Zn2GeAs3 (space group Cm, #8) / DFT-PBEsol (remark: doubtful: it relaxed to a cell whose proportions differ from the given one's by over 8%) / enthalpy of formation -0.06 eV/atom
Pb4Se3Te (space group R3m) / DFT-PBEsol / enthalpy of formation -0.27 eV/atom
YRu (space group Pm-3m) / PET-OMAD-S (machine-learned potential) / enthalpy of formation -0.22 eV/atom
CaCuBi (space group P6_3mc, #186) / SOGGA / enthalpy of formation -0.48 eV/atom